Compound, Space group, Method, Result
Pb2ThGe2O8, P3, DFT (r2SCAN), volume 16.2 Å3/atom
WBrCl2, #15, r2SCAN+U+rVV10, magnetic moment per atom 0.00 μ_B/atom